Computed values

V (110) coating on Hf-ended SrHfO3 (101) | r2SCAN+rVV10 (remark: this method failed a lab check: a work of adhesion's change between two substrates) | work of separation 2.03 J/m^2 | adhesion energy Wad (capped at twice the metal's surface energy) 2.03 J/m^2 | equilibrium wetting angle θeq 108 degrees
cubic CdS (100) covered by tetragonal InGaAs2 (001) [zincblende (100)], lattice match 2 | r2SCAN+rVV10 (remark: not checked against measurements) | barrier height for holes going from InGaAs2 to CdS 1.03 eV | barrier height for electrons going from CdS to InGaAs2 -0.25 eV
largely disordered LaW on amorphous Al2O3 with 4.5 O/nm² between them | r2SCAN meta-GGA (remark: a learned potential made the glass) | Φm,vac (separated metal slab) 2.607 eV
P213 CoSi(111) on P63/mmc Ti2AlN(0001) | r2SCAN+rVV10 | work of separation 5.08 J/m^2 | shortest interatomic distance across the interface 2.25 Å | Φ(CoSi) − Φ(Ti2AlN) 0.05 eV
Mo(110) on Ta2O5(111) (B-type pentoxide structure) | r2SCAN+rVV10 (remark: this method failed a lab check: a work of adhesion's change between two substrates) | work of separation 1.88 J/m^2 | adhesion energy Wad (capped at twice the metal's surface energy) 1.88 J/m^2 | equilibrium wetting angle θeq 116 degrees
tetragonal ZnSnP2 (100)/cubic CuBr (100) stack, lattice match 2 | r2SCAN+rVV10 | work of separation 1.10 J/m^2 | shortest interatomic distance across the interface 2.17 Å | potential energy step across the interfacial dipole layer -0.42 eV
B in place of Ge or Si at the interface of PtSi(110) on Si0.5Ge0.5(111), 1.25×10¹⁴ per cm² | r2SCAN meta-GGA (remark: an idealized interface; this method failed its lab check) | segregation energy E_seg from the Si0.5Ge0.5 interior -0.54 eV | segregation energy E_seg from the PtSi interior -0.92 eV | dopant energy in bulk PtSi relative to bulk Si0.5Ge0.5 0.38 eV
Cu (111) coating on TeO2 (100) | r2SCAN+rVV10 | vertical distance across the interface 2.06 Å